La3Pd2Ge4 in C2/m by MS2 → density of electronic states g(E) within roughly 0.4 eV on either side of the Fermi level 0.577 states/eV per atom
Sr4SbBr5 in C2/m by HSE06 → calculated Eg^dir 2.247 eV
Mo1 S6 Te18 W11 in P31m, No. 157 by B3LYP (remark: doubtful) → calculated maximum gap around the Fermi energy 0.999 eV, calculated highest occupied to lowest unoccupied eigenvalue gap 0.999 eV
Ge2 Mg2 S3 Te3 in Cm, No. 8 by MACE-MPA-0 (machine-learned potential) (remark: doubtful: it relaxed to a cell whose proportions differ from the given one's by over 8%) → ΘD (elastic) 183.7 K
barium magnesium aluminum silicide BaMgAl2Si in Imm2, No. 44, neutral Ba-site vacancy, 25 atoms/cell by LDA → density of electronic states g(E) within roughly 0.4 eV on either side of the Fermi level 0.329 states/eV per atom
Hf1 S7 Se1 Zr3 in P3m1, No. 156, neutral Zr-site vacancy (site 1 of 3), 36-atom simulation cell, with respect to the elemental phases by optB88-vdW (remark: doubtful: it includes the strain energy of another functional's geometry) → E_f 7.48 eV
(11-20) B1 Ga3 N3 P1 surface in P3m1, No. 156, 7.9 Å thick film by r2SCAN+rVV10 → electron affinity (EA) 3.97 eV
Ba6 F1 O5 in C2/m, No. 12, Cl dopant on an O site (site 3 of 3), substituted fraction x = 1/15 by r2SCAN+SOC → density of electronic states g(E) within roughly 0.4 eV on either side of the Fermi level 0.220 states/eV per atom